Computed values

| Formula | Space group | Method | Result |
|---|---|---|---|
| Fe₂Ga₂S₅ (iron gallium sulfide) | P6₃/mmc, no. 194 | DFT-LDA | density of states N(E) averaged over approximately EF ± 0.4 eV 0.472 states/eV per atom |
| BaSrTe2 | P4/mmm | r2SCAN meta-GGA | bulk modulus B 33 GPa |
| Ta₃NbSi₂ (tantalum niobium silicide) | Cmcm, no. 63 | BEEF-vdW | density of states N(E) averaged over approximately EF ± 0.4 eV 0.626 states/eV per atom |
| BaInTe₂F | P4/mmm, no. 123 | PET-MAD-S 1.6 (machine-learned potential) | bulk modulus B 48 GPa |